Calculated properties

Q: What does r2SCAN+rVV10 give for the (102) surface of BeInGaTe4 (space group I-4)?
A: The ionisation energy I at the semilocal level is 5.35 eV and the depth of the conduction band minimum below the vacuum level in semilocal DFT is 4.13 eV.